Simulation summary

compound, symmetry, functional, formation energy per atom [eV atom⁻¹]
NbRh, P4/mmm, GGA-PBE, -0.43
lithium tin tungsten oxide (Li2SnWO6), "R3, #146", vdW-DF-cx, -2.15